First-principles data

According to r2SCAN, a Ge monovacancy in the vicinity of the Si0.75Ge0.25(110)/SiO2 interface with Si0.75Ge0.25 epitaxially strained to Si (6.5 Å into the Si0.75Ge0.25 from interface 2, at a site bonded to 1 Ge + 3 Si, Fermi level at the VBM of Si0.75Ge0.25, against Ge) (remark: one site in one model; includes a wider rearrangement of the stack; not checked against measurements) has an E_form(q = 0) of 3.21 eV, an E_form(q = -1) of 3.47 eV and an E_form(q = -2) of 4.02 eV.
According to HSE06, a technetium-for-silicon substitution (Tc_{Si}) in 4H-silicon carbide (4H polytype, charge +1, spin 1, on the quasi-cubic site of Si, about C3v symmetry, nucleus: C with 4 Si at 1.88 to 1.89 Å, 4.81 Å from the atom with the most spin, mean of 3 alike) has a carbon-13 contact hyperfine coupling of 1.10 MHz, a dipolar ¹³C hyperfine coupling constant T (A∥ = a_iso + 2T) of 0.36 MHz, a Voronoi spin population of the atom of 0.004 electrons and a p-orbital spin population in the atom's PAW sphere of 0.002 electrons.
According to r2SCAN, niobium trialuminide (NbAl3) (I4/mmm) (D022 structure, in uniaxial strain normal to (100), lateral lattice held) (remark: past the first instability in r2SCAN) has a true axial stress σ_t under 18% tensile strain of 30.0 GPa, a true axial stress σ_t under 21% tensile strain of 31.6 GPa, a true axial stress σ_t under 24% tensile strain of 32.1 GPa, a true axial stress σ_t under 27% tensile strain of 31.7 GPa and a true axial stress σ_t under 30% tensile strain of 30.8 GPa.
According to HSE06 on r²SCAN geometries, an O atom (bonded to 2 In and 1 Zn; 3.96 Å from the defect) at an O vacancy (charge 0; the missing O was bonded to 2 In and 2 Zn; nearest metals In at 1.8 Å, In at 1.9 Å, Zn at 2.0 Å, Zn at 2.6 Å and Ga at 3.7 Å) in a-In–Ga–Zn–O with cation ratio In:Ga:Zn = 5:1:6 (remark: such values missed their lab check; a learned potential made the glass) has a C_Q(¹⁷O) of 5.10 MHz.
According to r²SCAN with a full core hole, an O atom (neighbours Zn at 2.01 Å (which has 4 O), In at 2.09 Å (5 O), In at 2.14 Å (6 O)) in a-In–Ga–Zn–O with cation ratio In:Ga:Zn = 3:1:2 (defect-free, quenched sample 7, 1 eV broadening, energy scale calibrated to ZnO's measured peak) (remark: not checked against measurements; a learned potential made the glass) has a maximum cross-section σ_max of the 1st of 3 O K-edge absorption peaks of 1.00 Mb, an O K-edge XAS intensity at the top of peak 2 of 3 (as a cross section) of 0.84 Mb and an oxygen K-edge X-ray absorption cross section at peak 3 of 3 of 0.47 Mb.
At the transition-state theory on rev-vdW-DF2//r²SCAN+rVV10 level, the reaction OH* + MeOH → OMe* + H2O (surface group's replacement) on hydroxylated m-HfO2(-111) with 2.3 terminal and 2.3 bridging OH per nm² (1.31 nm² cell) (remark: not checked against measurements; the barrier may be largely the molecule's release from another site; the products lie above the transition state) shows a log10 of the rate constant (s⁻¹) for reaction from the adsorbed state at 100 °C of 7.6, a log10 of the rate constant (s⁻¹) for reaction from the adsorbed state at 200 °C of 8.6, a log10 of the rate constant (s⁻¹) for reaction from the adsorbed state at 300 °C of 9.3 and a log10 of the rate constant (s⁻¹) for reaction from the adsorbed state at 400 °C of 9.8.
According to HISS, a boron-site vacancy (V_{B}) in hexagonal boron nitride (net spin 1 μB at charge 0 and 2 μB at charge -1) (remark: may be a broken-symmetry spin state; this method missed its lab check) has a (0/-) charge transition level above the VBM of 2.37 eV and a (0/-) charge transition level below the CBM of 3.89 eV.
At the RPBE//rev-vdW-DF2 level, the reaction HCHO* → HCO* + H* on Ru(0001) precovered with 0.6 cymene per nm² (1.59 nm² cell, cymene: p-cymene) (remark: an adsorbed state may be short-lived) shows a reverse activation barrier from the separately adsorbed products of 0.51 eV.
At the HISS level, interstitial chlorine in amorphous indium zinc oxide (In:Zn = 1:1) (remark: a learned potential made the glass; not checked against measurements; a lower hop is often missed; one hop doesn't show how mobile it is) shows a spread (standard deviation) across sites of the lowest one-hop diffusion barrier of Cl, charge -1 of 0.76 eV.
According to PBEsol on HSE06 geometries, a phosphorus-for-germanium substitution next to an yttrium-for-germanium substitution (P_{Ge}–Y_{Ge}) in α-quartz germanium dioxide (P3_121) (charge +1, spin 1/2, about C1 symmetry) (remark: a lower, rearranged state exists) has a total germanium spin population of -0.01 electrons, a total oxygen spin population of 1.02 electrons, a total phosphorus spin population of 0.00 electrons and a total yttrium spin population of -0.01 electrons.
At the HSE06 level, GeO2/Ge(001) interface with a nearby oxygen vacancy (1.9 Å into the amorphous GeO2 from interface 1, at a site bonded to 2 Ge, Fermi level at the VBM of Ge, against O2 molecules) (remark: one site in one model; not checked against measurements) shows an E_form(q = 0) of 2.78 eV.
According to r2SCAN, P-4m2 InAlP2 doped with 1.4×10²¹ cm⁻³ Mg (12.5% of the Al sites) (ordered alloy, periodic array of neutral dopants, at the undoped r2SCAN lattice, no spin-orbit coupling) (remark: not checked against measurements) has an rms hole–impurity matrix element times supercell volume at momentum transfer 0.78 Å⁻¹, 0.21 eV from the band edge of 38 eV Å³.
According to r²SCAN+rVV10//rev-vdW-DF2, bond scission in Al(CH3)3* to give Al(CH3)2* and CH3* on Al-terminated RuAl(100) with a pre-existing F adlayer of 13.0 atoms per nm² (1.07 nm² cell) (remark: the same calculation in rev-vdW-DF2 missed its lab check on clean surfaces' barriers; the surface itself rearranges; the layer rearranges into a higher form than its reference, and a lower one may exist; an earlier saddle may be higher; it binds differently on the clean surface) has a difference in gas-referenced transition-state energy between the covered and clean surfaces (covered − clean) of -0.56 eV.
According to RPBE//r²SCAN+rVV10, the reaction O-H* + WF6 → O-WF5* + HF (first ligand exchange) on Si0.5Ge0.5(100):OH,H with OH bonded to each dimer Si and H to each dimer Ge, on alternate sides of the row (1.22 nm² cell) (remark: not checked against measurements; one random arrangement of the alloy) has a pre-reaction adsorption energy, negative when bound of 0.69 eV, a reaction energy from separated reactants to separated products of -0.05 eV, an energy of the adsorbed products relative to the separated reactants, before desorption of -0.19 eV and a desorption energy of the gaseous product of 0.14 eV.
According to r²SCAN+rVV10, the band of the Hf-O stretch of O bonded to Hf and Si (mixed with the Si-O stretch of O bonded to Hf and Si; one mode per cell) at the reacting site after the step Hf-O-H* + SiH3(NiPr2) → Hf-O-SiH3* + HNiPr2 (earlier: HfCl4 binds at O-H and loses Cl as HCl, then H2O replaces the grafted group's Cl with OH, releasing HCl (three times)) on α-cristobalite SiO2(101) with 4.9 single silanols per nm² (1.6 nm² cell) (remark: the product may have lower forms) has an average length of the stretching bonds of 1.927 Å and a Cartesian interatomic force constant along the bond of 21.5 eV/Å².
At the LAK on r²SCAN geometries level, a Zn atom (bonded to 4 O; 3.80 Å from the defect) at an O vacancy holding one H (charge +1; as H on metal; the missing O was bonded to 3 In; nearest metals In at 1.9 Å, In at 2.0 Å, In at 2.1 Å, Zn at 3.5 Å and In at 3.5 Å) in In-Zn-O in the amorphous phase (In:Zn at. ratio 5:1) (remark: such values missed their lab check; a learned potential made the glass) shows a ⁶⁷Zn C_Q of 15.1 MHz.